crystal & space group & system & method & remark & result \\
\hline
FeGa3 & P42/mnm & Au substituting for Ga (2-fold site), 8.33% Au & DFT-r2SCAN & doubtful & length of lattice vector a 6.279 Å; c-axis length 6.482 Å; ⟨d⟩ from the doped site to its 2 NNs 2.614 Å; volume change per atom 2.735 % \\
TaW$_6$ & - & (10$\bar{1}$0)-cut slab, thickness ≈ 10 Å, indexed as {541} in the underlying cubic cell & DFT-PBEsol & - & density of states within about 0.2 eV of the Fermi energy 0.701 states/eV per atom \\
MnOF$_2$ & #14 & - & DFT-r2SCAN & - & calculated band gap E$_g$ 0.0 eV \\
Ti$_6$In$_2$N & #225 & - & DFT-HSE06 & - & density of states within about 0.2 eV of the Fermi energy 1.026 states/eV per atom \\
KScSe$_2$ & #166 & neutral H interstitial defect (H$_{i}$), 28-atom host supercell, chemical potentials taken from the elemental phases & DFT-r2SCAN & - & ΔE$_f$ 1.9 eV \\
Y2CoNi3Si3Ge & P-4m2 & - & optPBE-vdW & - & calculated band gap E$_g$ 0.0 eV \\
LaPtAuSi$_2$ & - & (100)-cut slab, slab thickness of about 11 Å, surface indexed in the ordered cell & DFT-PBEsol & - & calculated band gap E$_g$ 0.0 eV \\
Sc3TiIr4 & P4/mmm & (110) surface, 6.6 Å film & r2SCAN+SOC & doubtful: it includes the strain energy of another functional's geometry & surface energy γ 2.1 J m⁻² \\
Tl$_2$BiAsTe$_4$ & #10 & As-site Ge (GeAs), 1 out of 4 & N12 & - & calculated max. energy gap near E$_F$ 0.304 eV; calculated gap between the highest occupied and lowest unoccupied levels 0.000 eV \\
MnAl & Pm-3m & Ni substituting for Mn, 1 in 16 & DFT-HSE06 & - & density of states within about 0.4 eV of the Fermi energy 0.283 states/eV per atom; spin polarisation near the Fermi level -40.46 %; total magnetic moment per cell 54.73 μB; largest single-site spin moment (m$_{max}$) 3.974 μB \\
ZrV$_4$W & #216 & neutral vanadium-on-Zr antisite, 24-atom host supercell & DFT-PBEsol & - & density of states within about 0.4 eV of the Fermi energy 1.184 states/eV per atom \\
BeCu$_2$I$_4$ & #121 & (101) surface, 10.5 Å thick layer & HISS+SOC & - & conduction band minimum below the vacuum level 2.1 eV \\
Nb2Ga3Al3 & P-4m2 & Ta substituting for Nb, 1 in 8 & DFT-r2SCAN & - & length of lattice vector a 3.806 Å; c-axis length 8.571 Å; ⟨d⟩ from the doped site to its 12 NNs 2.807 Å; volume change per atom -0.061 % \\
KCN4HO5 & Cc & - & DFT (LDA) & - & calculated max. energy gap near E$_F$ 2.734 eV; calculated gap between the highest occupied and lowest unoccupied levels 2.734 eV \\
Ni$_6$AuZn$_5$ & #10 & (001) surface, 18.7 Å thick layer & DFT (LDA) & doubtful: the cell's symmetry or starting geometry may have kept it from a lower structure & vacuum work function 5.1 eV \\
ZrTi3Au4In8 & I4/mmm & - & SevenNet-0 (machine-learned potential) & - & formation enthalpy -0.2 eV atom⁻¹ \\
Rh$_3$Ga & - & (111)-cut slab, around 13 angstroms thick, outermost gallium swapped out for aluminum & DFT-PBEsol & - & vacuum work function 5.0 eV \\
Ba$_2$Ca$_2$SbBiS & #107 & - & DFT-PBEsol & - & electron band mass 0.16 mₑ \\
Ta$_4$WC$_5$ & #12 & - & DFT-PBEsol & - & mean atomic volume 11 Å^3/atom \\
ZrTi$_4$Co & #123 & - & MACE-MPA-0 (machine-learned potential) & - & lowest optical-branch frequency at the BZ center (negative for an imaginary mode) 77.48 cm-1 \\
MgHf$_2$Pd$_9$ & #123 & Pd-site Li (LiPd) (site 2 of 4), 1 out of 18 & DFT-PBEsol & - & ΔE$_{sub}$ 0.6 eV \\
Ti$_5$NbAl$_2$C$_4$ & #156 & neutral vacant C site (VC) (site 4 of 4), 48-atom host supercell, chemical potentials taken from the elemental phases & DFT-r2SCAN & - & ΔE$_f$ 2.6 eV \\
KNbO3 & Amm2 & - & AM05 & - & calculated max. energy gap near E$_F$ 2.023 eV; calculated gap between the highest occupied and lowest unoccupied levels 2.023 eV \\
NbRh & - & (001)-cut slab, around 11 angstroms thick, outermost niobium swapped out for vanadium & HISS & - & calculated band gap E$_g$ 0.0 eV \\
Zr$_3$Pt$_2$PdZn$_3$ & #189 & (10$\bar{1}$0) surface, 18.6 Å thick layer & DFT (LDA) & - & density of states within about 0.2 eV of the Fermi energy 0.686 states/eV per atom \\
V$_4$SbSe$_8$ & #216 & (001) surface, 5.1 Å thick layer & PBEsol+DMFT & - & maximum PM-phase persistent d-shell moment 1.950 μB; maximum equal-time d-shell moment 2.439 μB \\
TaNiSi & #62 & - & DFT-r2SCAN & - & density of states within about 0.4 eV of the Fermi energy 0.541 states/eV per atom \\
CuAsTe$_3$ & #36 & - & DFT-HSE06 & - & calculated minimum direct band gap 0.513 eV \\
ScAgSe$_2$ & #19 & (001) surface, 6.5 Å thick layer & DFT-HSE06 & - & average nearest-neighbor distance 2.542 Å; distance between the top and bottom atomic planes of the slab 6.136 Å; shortest interatomic distance 2.501 Å \\
Na$_4$AgI$_5$ & #166 & (11$\bar{2}$0) surface, 4.5 Å thick layer & DFT-PBEsol & - & surface energy γ 0.2 J m⁻² \\
Au$_3$Sn$_2$Ge$_2$ & #12 & (001) surface, 12.5 Å thick layer & r2SCAN+SOC & - & vacuum work function 4.6 eV \\
V$_2$MoGe$_2$ & #127 & - & DFT (LDA) & - & mean atomic volume 14 Å^3/atom \\